According to r²SCAN on HSE06 geometries, a vacancy of Hf in monoclinic HfO2 (P21/c) (charge +1, spin 1/2, about C1 symmetry, nucleus: Hf with 7 O at 2.03 to 2.19 Å, 2.18 Å from the atom with the most spin) (remark: a lower, rearranged state exists; the state is in doubt; the isotropic part lacks core polarization) has an isotropic ¹⁷⁷Hf hyperfine coupling a of -21.1 MHz and an axial ¹⁷⁷Hf hyperfine coupling b (A∥ = a + 2b) of -0.64 MHz.